DFT results

| crystal | theory | remark | ΔHr(T = 298 K) [kJ mol⁻¹] |
|---|---|---|---|
| gas-phase reaction ScBrF2 + HF → ScF3 + HBr | PW6B95-D3(BJ)//ωB97X-D3(BJ) | the same calculation in ωB97M-V missed its lab check on transition metals' reaction enthalpies | -13.6 |
| gas-phase protolysis MoHCp2F + HF → MoCp2F2 + H2 | r²SCAN-D4//ωB97X-D3(BJ) | the same calculation in ωB97M-V missed its lab check on transition metals' reaction enthalpies | -31.7 |
| gas-phase reaction Ta(CH3O)2Cl3 + CH3OH → Ta(CH3O)3Cl2 + HCl | PW6B95-D3(BJ)//ωB97X-D3(BJ) | the same calculation in ωB97M-V missed its lab check on transition metals' reaction enthalpies | -4.1 |
| gas-phase insertion NbH3Cp2 + SiF2 → NbH2(SiHF2)Cp2 | r²SCAN-D4//ωB97X-D3(BJ) | the same calculation in ωB97M-V missed its lab check on transition metals' reaction enthalpies | -219.8 |